Calculated properties

baddeleyite-type hafnium dioxide, Ti–N defect pair (Ti$_\text{Hf}$–N$_\text{O}$), charge 0, spin 1/2, on the O site with 3 Hf at a mean 2.08 Å, about C1 symmetry, nucleus: Hf with 6 O at 2.04 to 2.24 Å and 1 N at 2.16 Å, 2.16 Å from the atom with the most spin / r2SCAN on HSE06 geometries (remark: hardly checked against measurements for such a metal; this charge is never the stable one; the isotropic part lacks core polarization) / ¹⁷⁷Hf isotropic hyperfine parameter a$_{iso}$ -21.1 MHz / ¹⁷⁷Hf anisotropic hyperfine parameter b (A∥ = a + 2b) 1.20 MHz
adsorbed rhenium cluster of 2 atoms on single-layer WS$_{2}$, lowest-energy structure found, unreacted with the surface / r2SCAN+rVV10 (remark: this method missed its lab check; the intact adatom is only metastable; rests on an intact structure that is metastable against reacting with the surface) / energy gain per atom on clustering of isolated adatoms (positive if clustering is favourable) 1.67 eV / E_(N−1) + E$_{1}$ − E$_{N}$ (adsorbed clusters and isolated adatom) 3.35 eV
grain-boundary diffusion of In along the (10$\bar{1}$1)[1$\bar{2}$10] symmetric tilt boundary of hcp Ru / DFT-r2SCAN (remark: this method missed its lab check) / ΔE$_{sub}$ of In relative to the most stable In state there 0.00 eV / energy of the In–vacancy pair on the Ru lattice sites above the In ground-state configuration there 1.27 eV
N2O adsorbed on Si0.5Ge0.5(100)-(2×1), with one Cl on each dimer atom, coverage 0.82 per nm², intact / r2SCAN+rVV10 (remark: one random arrangement of the alloy; at best metastable, as a reacted form is lower in r2SCAN+rVV10) / net Bader charge of the adsorbate -0.04 e / E$_{vac}$(after adsorption) − E$_{vac}$(before adsorption) 0.03 eV
HfC (space group Fm-3m), Y migration by the vacancy mechanism, on Hf's site, paired with a vacancy of Hf / DFT-r2SCAN (remark: not checked against measurements; a lower path may be missing; activation energies built on it missed their lab check) / migration barrier in all three dimensions 5.27 eV / E$_{saddle}$,max (solute hops) − E$_{min}$ (solute–vacancy pair) 3.69 eV
Al2Ti (space group Cmmm), rearranged defect that began as C on Al's site, begun on the 2b Al site, with the a axis shorter than b / DFT-PBEsol (remark: not checked against measurements; a host atom left its site as it relaxed) / relative formation energy of C (most stable site = 0) under extreme Al-rich conditions, at which a native defect forms at no energy cost 1.94 eV / relative formation energy of C (most stable site = 0) under extreme Ti-rich conditions, at which a native defect forms at no energy cost 1.20 eV / ΔE$_{f}$ relative to the most stable C site (midpoint chemical potentials) 1.57 eV
gas-phase ion-pair formation e⁻ + VH(OEt)3 → V(OEt)3⁺ + H⁻ + e⁻ / PBE0-D3(BJ)//ωB97X-D3(BJ) (remark: not checked against measurements) / minimum energy thermochemically required for the reaction at 0 K 7.89 eV
amorphous indium zinc oxide with an atomic In:Zn ratio of 1:3, Zn atom (neighbours O at 1.94, 2.00 and 2.04 Å; H at 1.58 Å; nearest metal Zn at 2.95 Å; 1.58 Å from the defect) at interstitial H (charge -1; as H on metal; nearest metals Zn at 1.6 Å, In at 1.9 Å, Zn at 2.4 Å, Zn at 3.1 Å and Zn at 3.4 Å) / HSE06 ΔSCF on r2SCAN geometries (remark: not checked against measurements; a learned potential made the glass; usually not the lowest form at this charge; without the cell's charged background, about 0.2 eV higher per unit of positive charge) / ΔE$_{B}$(Zn 2p) with respect to the pristine-film Zn average 0.09 eV
trimolybdenum silicide (Mo$_{3}$Si) (space group Pm$\bar{3}$n), Bi at the Mo position (Bi$_\text{Mo}$) / PBEsol on r2SCAN geometries (remark: not checked against measurements) / solution energy of Bi relative to bulk Bi and bulk Mo 4.97 eV
Ta(CH$_{3}$O)$_{5}$(NH$_{3}$)* → Ta(CH$_{3}$O)$_{4}$(NH$_{3}$)* + CH$_{3}$O* on the N-terminated ε-TaN(10$\bar{1}$1) surface / harmonic transition-state theory on RPBE//rev-vdW-DF2 (remark: the barrier may be too low, as DFT didn't follow the whole path) / lg(k$_{fwd}$/s⁻¹) at 200 °C 13.0 / lg(k$_{fwd}$/s⁻¹) at 300 °C 13.1 / lg(k$_{fwd}$/s⁻¹) at 400 °C 13.1 / lg(k$_{rev}$/s⁻¹) at 300 °C, site-normalised, unit coverages -0.2
subsurface interstitial F under the Cu(100) surface, 1.7 F atoms/nm², most stable site 2.15 to 4.3 Å deep / RPBE on rescaled rev-vdW-DF2 geometries (remark: the same calculation in rev-vdW-DF2 missed its lab check on pure metals) / absorption energy of fluorine with respect to gaseous HF minus half a molecule of H$_{2}$ (negative values are exothermic) 2.89 eV
amorphous indium gallium oxide with an atomic In:Ga ratio of 3:1, O atom (bonded to 3 In and 1 Ga; 3.01 Å from the defect) at interstitial H (charge -1; as H on metal; nearest metals Ga at 1.7 Å, In at 2.3 Å, Ga at 2.9 Å, Ga at 3.2 Å and In at 3.3 Å) / DFT-r2SCAN (remark: not checked against measurements; a learned potential made the glass; usually not the lowest form at this charge; without the cell's charged background, about 0.2 eV higher per unit of positive charge; with the core hole its sign may differ) / initial-state O 1s core-level shift (CLS) from the mean O binding energy in the defect-free film 0.26 eV / O 1s BE shift (initial state only, same atom, defective minus pristine) -0.34 eV
reaction MoCp(CO)2(NO)(g) + 29/10 CH3OH(g) → Mo(s) + 4/5 CpH(g) + 59/10 HCHO(g) + 1/2 N2(g) / r2SCAN+rVV10//rev-vdW-DF2 (remark: this method missed its lab check, putting depositions too far uphill) / ΔE$_{elec}$ of reaction 4.66 eV / free energy of reaction, ΔG$_{r}$, at 200 °C and a partial pressure of 1 bar for each gas 1.82 eV / free energy of reaction, ΔG$_{r}$, at 300 °C and a partial pressure of 1 bar for each gas 1.34 eV / free energy of reaction, ΔG$_{r}$, at 400 °C and a partial pressure of 1 bar for each gas 0.86 eV
GaN(0001) with 75% of the surface Ga atoms terminated by OH and 25% by H$_{2}$O, after adsorption of 3.8 HF/nm², removal of one surface atom as GaF3(g), in-plane supercell area: 1.05 nm2 / rev-vdW-DF2//r2SCAN+rVV10 (remark: not checked against measurements; a rebuilt layer, which a real surface needn't reach; an upper bound; the polar slab has an unscreened field; the starting surface has a lower form) / ΔE$_{rem}$ (minimum over sites found, any ligands supplied by the surface) 3.41 eV
the reaction Co(acac)2* + O* → Co(acac)* + CH3C(O)2CHC(CH3)O* on Co(0001), acac: acetylacetonate / r2SCAN+rVV10//rev-vdW-DF2 (remark: the same calculation in rev-vdW-DF2 missed its lab check; its magnetic state may differ from rev-vdW-DF2's; only an estimate, as no saddle converged) / activation energy E$_{a}$ (reference: reactants adsorbed separately) 2.23 eV
β-Si$_{3}$N$_{4}$(0001) surface with 6.0 NH$_{2}$/nm² and 6.0 NH/nm², reaction B-N-H* + SiH2Cl2 → B-N-SiH2Cl* + HCl (next cycle's ligand exchange; following N-H* + BCl3 → N-BCl2* + HCl and then N-BCl2* + NH3 → N-BCl(NH2)* + HCl and then N-BCl(NH2)* + NH3 → N-B(NH2)2* + HCl; the grafted B is bonded to one NH of the surface), computational cell spanning 1.50 nm^2 / r2SCAN+rVV10 / μ$_{after}$ − μ$_{before}$ for the surface in this step (per cell, outward component, without any gaseous product) -0.78 e Å
Al/Ru-terminated RuAl(110) with adsorbed CH$_{3}$CH$_{2}$CH$_{2}$C / r2SCAN+rVV10//rev-vdW-DF2 (remark: the same calculation in rev-vdW-DF2 missed its lab check; the slab's lower magnetic state isn't used) / formation energy referenced to gas-phase CH$_{4}$ and H$_{2}$ 2.26 eV
Ni3Si (space group Pm-3m), interstitial Ar, another low site, Ar takes a site of Si and pushes that atom out, Ar next to 11 Ni and 2 Si, host Si/Ni displaced off the lattice sites, 0.51 Å from the nearest ideal Si site / PBEsol on rescaled r2SCAN geometries (remark: not checked against measurements; the lowest interstitial has a host atom off its site, which may take a high barrier to reach; the small cell strains the interstitial, raising its energy) / energy relative to r2SCAN's most stable site (Ar next to 11 Ni and 1 Si, one Si atom moved onto a site of Ni, host Ni displaced off the lattice sites), without zero-point energy 0.03 eV
zinc-blende boron arsenide, P at an interstitial site (P$_\text{i}$), q = +1, defect density 1×10²⁰ cm⁻³, without phonon-carrier scattering / HSE06 (partly with r2SCAN force constants) + T-matrix and Boltzmann transport (remark: the same calculation in r2SCAN missed its lab check on dopants that give free carriers; from a small supercell, whose images affect the defect strongly) / average defect scattering rate of 1.5 THz phonons from the force-constant difference alone 27 ns⁻¹ / average defect scattering rate of 2 THz phonons from the force-constant difference alone 270 ns⁻¹ / average defect scattering rate of 3 THz phonons from the force-constant difference alone 70 ns⁻¹ / average defect scattering rate of 4 THz phonons from the force-constant difference alone 76 ns⁻¹ / average defect scattering rate of 6 THz phonons from the force-constant difference alone 81 ns⁻¹ / average defect scattering rate of 8 THz phonons from the force-constant difference alone 76 ns⁻¹
SiH$_{3}$Cl(ads) → SiH$_{3}$(ads) + Cl(ads) on Si-terminated PtSi(011), axes b < a < c, at an Si precoverage of 15.8 nm⁻², periodic surface cell of 1.58 square nanometres / harmonic transition-state theory on RPBE//rev-vdW-DF2 (remark: the surface itself rearranges; the layer rearranges into a lower form than its reference; the search may have missed a lower arrangement of the layer) / lg(k$_{rev}$/s⁻¹) at 300 °C, site-normalised, unit coverages -3.1
amorphous In-Ga-Zn-O (In:Ga:Zn = 2:1:3), Zn atom (bonded to 4 O; to 5 O without the defect; 2.43 Å from the defect) at interstitial H (charge -1; as a hydroxyl; nearest metals Zn at 2.4 Å, Zn at 2.5 Å, Ga at 2.5 Å, In at 2.8 Å and Ga at 3.0 Å) / HSE06 on r2SCAN geometries (remark: such values missed their lab check; a learned potential made the glass; metals trap two of the electrons, and in HSE06 such forms are almost never as stable as charge +1; includes a lasting rearrangement of the glass) / ⁶⁷Zn NMR quadrupolar coupling parameter C_Q -14.1 MHz
bimolecular gas-phase abstraction step GeH$_{3}$ + GeCl$_{2}$ → GeH$_{3}$Cl + GeCl / ωB97X-D3(BJ) / reacting Ge-Cl bond length in reactant 1 2.17 Å / MBO(Ge–Cl) for the reacting bond in the first reactant 1.10 / Hirshfeld atomic charge on germanium in reactant 1 0.37 e
Co/Si-terminated CoSi$_{2}$(110) with adsorbed CHCHCCCH / rev-vdW-DF2 (remark: the surface itself rearranges) / nearest-neighbour C_ads–Si_surf distance 1.87 Å / nearest-neighbour C_ads–Co_surf distance 1.97 Å / r(C–H) within the adsorbate 1.10 Å / max. C-C bond length (adsorbate) 1.48 Å
neutral hydrolysis in water of the Zr–O bond in the Zr silicate cluster model ZrF$_{3}$–OSi(OH)$_{3}$, pure-water hydrolysis, 3 explicit water molecules added / PBE0-D3(BJ)/SMD//B3LYP-D4 (remark: this method missed its lab check; the metal has fewer neighbors than in many solids, so may react far more easily than its film; the metal may hold too few waters; ωB97M-V's barriers on metals are below measured ones; forms with a further bridge, which can be much lower, were left out) / effective activation Gibbs energy at 25 °C (maximum rise above the lowest preceding minimum, reactants included) 58.4 kJ/mol / log10 of the Eyring rate constant per bond (s⁻¹) in pure water at 25 °C 2.6